First-principles data

compound; space group; system; measured; method; remark; result
WZ InP; -; [11-20], [0001] shear strain component = +3%; -; HSE06; -; "mean NN distance 2.548 Å; distance from indium to the closest atom in its first coordination shell 2.548 Å; maximum first-shell In–neighbour separation r_max 2.562 Å"
orthorhombic Re2TiV9; Cmmm; -; -; r2SCAN; -; bulk modulus K 217 GPa
trigonal Zn2MgSeTe2; P3m1; -; -; PET-OMat-S+D3(BJ) (machine-learned potential); -; formation enthalpy -0.58 eV atom⁻¹
orthorhombic InNa2I3; Immm; -; -; LDA; -; directionally averaged hole effective mass (harmonic mean) 0.423 mₑ
monoclinic Ga2S3; Cc; -; band gap 3.4 eV; HSE06; -; computed Eg 2.95 eV
monoclinic CuTi2; P2_1/m; -; -; r2SCAN; -; lowest optical phonon frequency at Γ (imaginary shown as negative) 72.09 cm⁻¹
orthorhombic CaSr5GeO8; Immm; -; -; r2SCAN+D3(BJ)-ATM; -; "average ε∞ 3.419; isotropically averaged refractive index n(λ → ∞) 1.849"
rhombohedral Sn3Cd5Se8; R-3m; (0001) in-plane biaxial strain of +3%; -; HSE06; -; V/N 25.3 Å^3/atom
monoclinic BiGaS2; P2/c; -; -; r2SCAN; -; average Ga-site bond length (6 nearest neighbors) 2.452 Å
monoclinic WSr2O5; C2/c; -; -; HSE06; -; formation enthalpy -2.70 eV atom⁻¹
monoclinic Al5GaP5As; Cm; -; -; r2SCAN+D3(BJ); -; V/N 20.6 Å^3/atom
tetragonal SnHgCs2Te4; I-42m; -; -; LDA; -; "directionally averaged hole effective mass (harmonic mean) 0.433 mₑ; shear modulus (VRH average) 9.50 GPa; Hill Young's modulus EH 24.76 GPa; elastic stiffness constant C11 33.89 GPa; elastic stiffness constant C12 14.26 GPa"
NiSnO3; R-3; -2.25% uniaxial strain along [11-20]; -; PBEsol; -; magnetization M 0.40 Bohr magnetons per atom
Mg5S3Se2; I-4m2; -; -; r2SCAN; -; "lowest optical phonon frequency at Γ (imaginary shown as negative) 64.41 cm⁻¹; average ε∞ 3.969; isotropically averaged refractive index n(λ → ∞) 1.992; ne − no -0.002"
tetragonal Ga2MnS4; I-4; -; -; DD-r2SCANH; -; maximum atom-resolved spin moment 4.494 μ_B
monoclinic ordered Ge2.5Si1.5C3; Cm; -; -; PET-MAD-S 1.6 (machine-learned potential); -; "shear modulus (VRH average) 112.9 GPa; Hill Young's modulus EH 272.1 GPa; polycrystalline Poisson's ratio ν (Hill average) 0.205; HV (empirical estimate) 17.05 GPa; polycrystalline P-wave velocity 7.921 km s⁻¹; transverse wave speed cT in a polycrystalline solid 4.826 km s⁻¹"
monoclinic ordered Ga1.5Al0.5NP; Cm; uniaxial [010] strain of +0.75%; -; B1WC; -; computed smallest direct gap 1.044 eV
LaYO3; P-3m1; -; -; PBEsol; without LO-TO splitting; ω_max(Γ) 544 cm⁻¹
tetragonal ZnPt4Ge2; P4/mmm; -; -; r2SCAN; -; formation enthalpy -0.34 eV atom⁻¹
VSb4; C2/c; -; -; HSE06; doubtful: it relaxed to a cell whose proportions differ from the given one's by over 8%; magnetization M 0.60 Bohr magnetons per atom
monoclinic Ba4AsSe2I; P2/m; -; -; PET-MAD-S 1.6+D3(BJ) (machine-learned potential); -; V/N 38.0 Å^3/atom
monoclinic La3Y2LuSb3Bi3; Cm; -; -; r2SCAN+rVV10; -; formation enthalpy -1.31 eV atom⁻¹
spinel Ga2ZnO4; -; uniaxial ε_[111] = -1.5%, ε⊥ = 0; -; PET-OMat-S (machine-learned potential); -; "E(ε) − E(0) 2.324 meV atom⁻¹; uniaxial stress (tension positive) -4.635 GPa"
NaGaSTe; Cc; -; -; RS-DDH; -; computed smallest direct gap 3.255 eV